First-principles data

F⁻ attack on a Si(OSiH<sub>3</sub>)<sub>2</sub>F-OSiH<sub>3</sub> cluster representing SiO<sub>2</sub> with Si–O bond rupture in aqueous medium (with 3 extra explicit water molecules and 1 M etchant, via an associative route) was studied in ωB97M-V/SMD//B3LYP-D4 (remark: this method missed its lab check), where its E<sub>elec</sub> rel. to isolated reactants (INT, adduct) equals -78.2 kJ mol⁻¹. Within ωB97M-V/SMD//B3LYP-D4, F⁻ attack on a TaO(OH)<sub>2</sub>-OTaO(OH)<sub>2</sub> cluster representing Ta<sub>2</sub>O<sub>5</sub> with Ta–O bond rupture in aqueous medium (extra explicit waters: 3, etchant: 1 M, path: new group binds to the metal first) (remark: this method missed its lab check; includes the metal's uptake of water; the metal may hold too few waters; forms with a further bridge, which can be much lower, were left out) is found to have an electronic energy ΔE of the intact-bond intermediate with a new non-aqua ligand on the metal, measured from the isolated reactants of -205.1 kJ mol⁻¹ and a TS2 electronic energy (Ta-O bond breaks, vs. free reactants) of -145.6 kJ mol⁻¹. Si-H scission by F⁻ (aq., SiH(SiH<sub>3</sub>)<sub>2</sub>-H cluster for Si) (no additional explicit waters, 1 M etchant, associative pathway) was studied in ωB97M-V/SMD//B3LYP-D4 (remark: this method missed its lab check; with so few waters the separated reactants lie too high, so the etchant seems too reactive), where its E<sub>elec</sub> rel. to isolated reactants (INT, adduct) equals -51.3 kJ mol⁻¹ and its electronic energy change from the isolated reactants to the product complex equals 46.2 kJ mol⁻¹.